Task: estimate the r2SCAN meta-GGA result for Pt6CoMn (space group P4/mmm).
Answer: intraband plasma frequency 4.82 eV, square root of the mean-square Fermi velocity 3.99 ×10⁵ m/s, figure of merit ρ0λ 9.04 ×10⁻¹⁶ Ω m², lowest free-carrier plasma energy 4.33 eV, largest intraband plasma frequency 5.04 eV and resistivity–mean free path product along the best axis 8.42 ×10⁻¹⁶ Ω m²

Q: What does r2SCAN+U give for CrP2O6 (space group C2/c)?
A: The valence-band hole effective mass at an angle of 11° to the reciprocal axis a* is 8.0 m_0.

Q: What does r2SCAN meta-GGA give for Eu2GeB2O8 (space group Pbcn)?
A: The C44 is 69.3 GPa, the C55 is 69.0 GPa and the C66 is 77.5 GPa.

Task: estimate the r2SCAN+U result for Bi6VO16P2 (space group C2).
Answer: C11 104 GPa, C12 25.4 GPa, C13 38.0 GPa, C22 151 GPa, C23 29.0 GPa and C33 144 GPa